Within DFT (r2SCAN), Zr3CoNiCuAl3 in No. 174 is found to have a mean atoms-in-molecules (AIM) basin volume for Zr of 14.5 Å3, a mean atoms-in-molecules (AIM) basin volume for Co of 20.5 Å3, a mean atoms-in-molecules (AIM) basin volume for Ni of 24.2 Å3, a mean atoms-in-molecules (AIM) basin volume for Cu of 21.1 Å3 and a mean atoms-in-molecules (AIM) basin volume for Al of 11.5 Å3.
C4H9N3O6 in No. 1 was studied in r2SCAN+rVV10, where its mean atoms-in-molecules (AIM) basin volume for C equals 6.3 Å3, its mean atoms-in-molecules (AIM) basin volume for H equals 3.5 Å3, its mean atoms-in-molecules (AIM) basin volume for O equals 16.6 Å3 and its mean atoms-in-molecules (AIM) basin volume for N equals 11.9 Å3.
AgOs2F12 in No. 2 was studied in r2SCAN+rVV10, where its mean atoms-in-molecules (AIM) basin volume for Ag equals 16.6 Å3, its mean atoms-in-molecules (AIM) basin volume for Os equals 10.1 Å3 and its mean atoms-in-molecules (AIM) basin volume for F equals 14.1 Å3.
HfCu2Au in Pmmn was studied in DFT (r2SCAN), where its mean atoms-in-molecules (AIM) basin volume for Hf equals 13.0 Å3, its mean atoms-in-molecules (AIM) basin volume for Cu equals 13.5 Å3 and its mean atoms-in-molecules (AIM) basin volume for Au equals 20.8 Å3.
CrV3S6 in No. 2 was studied in DFT (r2SCAN), where its mean atoms-in-molecules (AIM) basin volume for Cr equals 9.6 Å3, its mean atoms-in-molecules (AIM) basin volume for V equals 9.3 Å3 and its mean atoms-in-molecules (AIM) basin volume for S equals 22.1 Å3.
Within DFT (r2SCAN), LaIr2SnSb in No. 129 is found to have a mean atoms-in-molecules (AIM) basin volume for La of 22.1 Å3, a mean atoms-in-molecules (AIM) basin volume for Ir of 24.5 Å3, a mean atoms-in-molecules (AIM) basin volume for Sn of 19.1 Å3 and a mean atoms-in-molecules (AIM) basin volume for Sb of 19.8 Å3.
C5H16Cl2O9P2Zn in No. 2 was studied in r2SCAN+rVV10, where its mean atoms-in-molecules (AIM) basin volume for Zn equals 8.7 Å3, its mean atoms-in-molecules (AIM) basin volume for H equals 4.9 Å3, its mean atoms-in-molecules (AIM) basin volume for C equals 9.1 Å3, its mean atoms-in-molecules (AIM) basin volume for P equals 3.4 Å3, its mean atoms-in-molecules (AIM) basin volume for O equals 16.0 Å3 and its mean atoms-in-molecules (AIM) basin volume for Cl equals 28.8 Å3.
Within DFT (r2SCAN), Fe3Al2Ge3 in No. 2 is found to have a mean atoms-in-molecules (AIM) basin volume for Fe of 14.8 Å3, a mean atoms-in-molecules (AIM) basin volume for Al of 7.6 Å3 and a mean atoms-in-molecules (AIM) basin volume for Ge of 16.1 Å3.